First-principles data

Bi4Sb2S3 [No. 164], ε_biax = +1.5% in the (0001) plane | r2SCAN+D3(BJ) | volume 29 Å³/atom
Al4NiPt2Ru [No. 65] | DFT-r2SCAN | energy of formation -0.9 eV/atom
Sn4SiGe3 [No. 8], +1% strain along the [001] axis, no transverse cell relaxation | DFT-PBEsol (remark: without LO-TO splitting) | top optical phonon 347 cm-1
GaTaTiC [No. 164] | DFT-HSE06 (remark: without LO-TO splitting) | top optical phonon 706 cm-1
ZnCd3S4 [No. 215], at 6 gigapascals | WC | volume 21 Å³/atom
CoRbSe2 [No. 119] | PBEsol+DMFT | largest lasting moment of a d shell in the paramagnet 0.438 μB | largest instantaneous moment of a d shell 1.563 μB | mass enhancement of the quasiparticles 1.421
MoHgInF6 [P312] | DFT-PBEsol | net moment 0.1 μB/atom
ScZnGa5 [P4/mmm] | BEEF-vdW | energy of formation -0.2 eV/atom
AlTiN2 [No. 141] | DFT-r2SCAN | phonon-limited resistivity at 300 K 18 μΩ cm
ScMgNS [No. 123] | DFT-r2SCAN | computed band gap 1.0 eV
L12 Fe3Pt [Pm-3m], -3% biaxial strain in the (111) plane | DFT-r2SCAN | lattice constant a 3.717 Å | density 11.76 g/cm³ | mean distance to the nearest neighbour 2.568 Å | shortest distance from Fe to its first shell of neighbours 2.568 Å | longest distance from Fe to its first shell of neighbours 2.687 Å | strain normal to the (111) plane 3.676 %; vs expt.: unstrained Fe3Pt (Pm-3m): a = 3.72 Å
RhCo3 [No. 221], with the lattice vectors of Ir3Rh | PBEsol+DMFT | largest lasting moment of a d shell in the paramagnet 1.635 μB | largest instantaneous moment of a d shell 1.922 μB | mass enhancement of the quasiparticles 6.643
PbFe3Ge2 [No. 187] | DFT-HSE06 | energy of formation 0.1 eV/atom
Al4Cu4Mo3V [No. 107], at 4 gigapascals | DFT-PBEsol (remark: without LO-TO splitting) | top optical phonon 330 cm-1
InZrSeS [No. 160] | DFT-HSE06 (remark: doubtful: it includes the strain energy of another functional's geometry) | energy of formation -1.2 eV/atom
GaAlY6Se4 [No. 12], ε_biax = +1.5% in the (001) plane | DFT-PBEsol | density of states within about 0.4 eV of the Fermi level 0.283 states/eV per atom | energy relative to the unstrained cell 3.523 meV/atom | mean in-plane stress, positive in tension 1.527 GPa
H4SnNCl3 [R3] | DFT-r2SCAN (remark: without LO-TO splitting) | top optical phonon 3436 cm-1
GaLaSe2 [No. 4], +3% equibiaxial strain in (001), other strain components zero | MACE-MPA-0 (machine-learned potential) (remark: without LO-TO splitting) | top optical phonon 178 cm-1
SnHf2 [No. 65] | HSEsol | lowest optical phonon at the zone centre (negative if imaginary) 91.43 cm⁻¹
tetragonal Ru2Ge3 | N12-SX | computed band gap 1.0 eV; vs expt.: band gap 0.34 eV (high-temperature, thermal gap)
Hf2SSe2Te [No. 156], +1.5% axial strain in the [11-20] direction | HSE06+D3(BJ) | density of states within about 0.2 eV of the Fermi level 0.124 states/eV per atom | energy relative to the unstrained cell 1.873 meV/atom | uniaxial stress, positive in tension 1.597 GPa
AuSc3O6 [No. 2] | MACE-MPA-0 (machine-learned potential) | energy of formation -2.8 eV/atom
HfZrAl4 [F-43m] | MS-B86bl | energy of formation -0.5 eV/atom
Cu2ZnSiS4 [Pc], -2% uniaxial strain along [100] | DFT-r2SCAN | energy relative to the unstrained cell 3.450 meV/atom | uniaxial stress, positive in tension -3.082 GPa